{"formula": "a-SiO2 with 4.1 surface OH sites per nm²", "case": "band of the symmetric Si-O stretch of OH bonded to Si (mixed with the Si-O stretch of OH bonded to Si; bend of OH bonded to Si; one mode per cell) at the reacting site before the step O-H* + SiMe3Cl → O-SiMe3* + HCl, in-plane cell area of 1.5 nm²", "xc": "rev-vdW-DF2", "remark": "not checked against measurements; one small patch, and a learned potential made the glass", "absolute IR intensity A per cell (E-field perpendicular to the surface) [km/mol]": 8.4}